DFT results

Q: What does PBEsol give for tin phosphide (Sn3P4) (P-43m, #215)?
A: The lowest optical phonon at the zone centre (negative if imaginary) is 69.78 cm⁻¹.

Q: What does CAM-B3LYP+SOC give for cesium lutetium telluride (CsLuTe2) (P63/mmc, #194)?
A: The lowest optical phonon at the zone centre (negative if imaginary) is 24.02 cm⁻¹.

Task: estimate the SevenNet-l3i5+D3(BJ) (machine-learned potential) result for K3SbO4 (Imm2, #44).
Answer: lowest optical phonon at the zone centre (negative if imaginary) -111.4 cm⁻¹

Task: estimate the r2SCAN result for ZrNbSi2As2 (P4mm, #99).
Answer: lowest optical phonon at the zone centre (negative if imaginary) 103.8 cm⁻¹

Task: estimate the PET-OMAD-S (machine-learned potential) result for barium indium arsenide (BaIn4As2) (C2/m, #12).
Answer: lowest optical phonon at the zone centre (negative if imaginary) 37.47 cm⁻¹

Task: estimate the SevenNet-l3i5 (machine-learned potential) result for hafnium platinum oxide (HfPtO4) (Cmmm, #65).
Answer: lowest optical phonon at the zone centre (negative if imaginary) 109.7 cm⁻¹

Q: What does PET-OMat-S (machine-learned potential) give for Sr3As2 (P-3m1) (remark: doubtful: it relaxed to a cell whose proportions differ from the given one's by over 8%)?
A: The lowest optical phonon at the zone centre (negative if imaginary) is 78.38 cm⁻¹.

Q: What does PET-OMat-S (machine-learned potential) give for Al3Cu3SeS5 (P31m, #157)?
A: The lowest optical phonon at the zone centre (negative if imaginary) is 49.32 cm⁻¹.

Q: What does PET-OMat-S (machine-learned potential) give for intermetallic AgAu2Fe4 (Cmmm, #65)?
A: The lowest optical phonon at the zone centre (negative if imaginary) is 21.34 cm⁻¹.

Task: estimate the MACE-MPA-0+D3(BJ) (machine-learned potential) result for Cu2SrCaMg2Si2N6 (C2, #5).
Answer: lowest optical phonon at the zone centre (negative if imaginary) 92.56 cm⁻¹

Q: What does r2SCAN give for Sc4AlSiNO8 (P21/c, #14)?
A: The lowest optical phonon at the zone centre (negative if imaginary) is 84.97 cm⁻¹, the mean electronic relative permittivity is 4.001 and the long-wavelength refractive index (mean over directions) is 2.000.

Q: What does r2SCAN give for ZnFe3S4 (P-43m) (remark: not the ground state; doubtful)?
A: The lowest optical phonon at the zone centre (negative if imaginary) is 95.71 cm⁻¹.

Task: estimate the LDA result for layered monoclinic GeS2.
Answer: lowest optical phonon at the zone centre (negative if imaginary) 25.00 cm⁻¹

Q: What does PBEsol give for intermetallic VMnIrNi (Pmmm, #47) (remark: doubtful)?
A: The lowest optical phonon at the zone centre (negative if imaginary) is 153.7 cm⁻¹.

Task: estimate the MEAM (force field) result for intermetallic TiNi2 (Immm, #71) (remark: doubtful: it relaxed to a cell whose proportions differ from the given one's by over 8%).
Answer: lowest optical phonon at the zone centre (negative if imaginary) 165.5 cm⁻¹

Task: estimate the r²SCAN+D3(BJ) result for C18H10Cl2 (P-1, #2) (at a pressure of 6 GPa).
Answer: lowest optical phonon at the zone centre (negative if imaginary) 33.72 cm⁻¹

Q: What does SevenNet-0 (machine-learned potential) give for BaTl2Se2O8 (R-3m, #166)?
A: The lowest optical phonon at the zone centre (negative if imaginary) is -40.24 cm⁻¹.

Task: estimate the MACE-MPA-0+D3(BJ) (machine-learned potential) result for SiClF3 (Cmc21) (at 4 GPa).
Answer: lowest optical phonon at the zone centre (negative if imaginary) 25.12 cm⁻¹

Task: estimate the MACE-MPA-0 (machine-learned potential) result for Co5RhPt2 (P3m1).
Answer: lowest optical phonon at the zone centre (negative if imaginary) 23.80 cm⁻¹

Q: What does r²SCAN+D3(BJ) give for CS2 (Pnma, #62) (at a pressure of 1 GPa)?
A: The lowest optical phonon at the zone centre (negative if imaginary) is 29.12 cm⁻¹.

Q: What does HSE06 give for intermetallic Ni7AuSn8 (P-3m1, #164)?
A: The lowest optical phonon at the zone centre (negative if imaginary) is 59.51 cm⁻¹.

Task: estimate the PET-MAD-S 1.6+D3(BJ) (machine-learned potential) result for francium cesium sodium antimonide (FrCsNaSb) (P-3m1, #164).
Answer: lowest optical phonon at the zone centre (negative if imaginary) 34.43 cm⁻¹

Q: What does PET-OMat-S (machine-learned potential) give for CaPtPdGe2 (I-4m2)?
A: The lowest optical phonon at the zone centre (negative if imaginary) is 55.55 cm⁻¹.

Task: estimate the PBEsol result for cadmium mercury zinc telluride (CdHg3Zn4Te8) (P3m1, #156).
Answer: lowest optical phonon at the zone centre (negative if imaginary) 14.35 cm⁻¹